Ru (0001) [No. 166], 10.7-Å-thick slab by HISS (remark: doubtful: it includes the strain energy of another functional's geometry) => surface energy per unit area 2.95 J m-2
NaCl-type YSb (001), 18.4-Å-thick slab by HSE06 (remark: doubtful: it includes the strain energy of another functional's geometry) => surface energy per unit area 0.58 J m-2
Ta₃TiC₃Si (010) [No. 8], 7.6-Å-thick slab by PBEsol => surface energy per unit area 3.41 J m-2
Ag₄Zn₅Al (101) [No. 123], 11.0-Å-thick slab by AM05 (remark: doubtful: it includes the strain energy of another functional's geometry) => surface energy per unit area 1.34 J m-2
Ag₅Al (010) [No. 65], 6.0-Å-thick slab by EAM (force field) => surface energy per unit area 0.96 J m-2
TiTaAl (101̄0) [No. 194], 3.9-Å-thick slab by PBEsol => surface energy per unit area 2.51 J m-2
MnRhTe (110) [No. 216], 4.3-Å-thick slab by HSE06 (remark: doubtful: it includes the strain energy of another functional's geometry) => surface energy per unit area 0.93 J m-2
TiNi₄ (110) [No. 87], 7.9-Å-thick slab by WC (remark: doubtful: it includes the strain energy of another functional's geometry) => surface energy per unit area 2.91 J m-2
Hf₂ZrCN₂ (010) [No. 71], 11.4-Å-thick slab by r²SCAN+SOC => surface energy per unit area 1.71 J m-2
lacunar spinel V₄GaS₈ (001) [No. 216], 14.3-Å-thick slab by PET-OMat-S (machine-learned potential) => surface energy per unit area 0.28 J m-2
SrLa₂Sn₂ (100) [No. 127], 4.5-Å-thick slab by HSE06 (remark: doubtful: it includes the strain energy of another functional's geometry) => surface energy per unit area 0.87 J m-2
Sr₂CeO₄ (100) [No. 55], 6.1-Å-thick slab by PBEsol => surface energy per unit area 1.15 J m-2
TlSbTeO₆ (112̄0) [No. 149], 5.3-Å-thick slab by SevenNet-0 (machine-learned potential) => surface energy per unit area 0.60 J m-2
Li₂AcBS₄ (100) [No. 121], 15.8-Å-thick slab by PBEsol => surface energy per unit area 0.74 J m-2
Pt₄ZnAl₃ (100) [No. 139], 8.0-Å-thick slab by PET-MAD-S 1.6 (machine-learned potential) => surface energy per unit area 1.55 J m-2
ordered Cs₀.₅Li₀.₅I (100) [No. 129], 11.0-Å-thick slab by PBEsol => surface energy per unit area 0.12 J m-2
SrNi₂Ge₂ (101) [No. 139], 15.3-Å-thick slab by r2SCAN => surface energy per unit area 1.05 J m-2
BaMg₂O₃ (100) [No. 71], 5.3-Å-thick slab by PBEsol => surface energy per unit area 1.38 J m-2
beta-SrCN2 [R-3m], (10-10) surface, 4.6 Å film by HSE06 => surface energy per unit area 0.95 J m-2
Sc3RhNi2Sn3 [P-62m], (10-10) surface, 12.6 Å film by PBEsol => surface energy per unit area 1.67 J m-2
CaPdAuAg (100) [No. 119], 8.3-Å-thick slab by PET-OMat-S (machine-learned potential) => surface energy per unit area 0.75 J m-2
MgScGa (101̄0) [No. 194], 4.1-Å-thick slab by optB88-vdW (remark: doubtful: it includes the strain energy of another functional's geometry) => surface energy per unit area 1.51 J m-2
RhNi₅Cu₆ (001) [No. 10], 18.4-Å-thick slab by HSE06 (remark: doubtful: it includes the strain energy of another functional's geometry) => surface energy per unit area 0.75 J m-2
RbMnVBr₆ (112̄0) [No. 149], 13.3-Å-thick slab by PBEsol => surface energy per unit area 0.14 J m-2